{"formula": "AlH₃Cl* + ScCl₂* → AlH₂Cl* + ScHCl₂* on Al₃Sc(111) (Al/Sc termination)", "xc": "rev-vdW-DF2", "remark": "this method missed its lab check; the barrier may be too low, as DFT didn't follow the whole path; a lower minimum lies just before the saddle; the top lies below the separated reactants or products", "activation barrier from the separately adsorbed reactants [eV]": -0.57}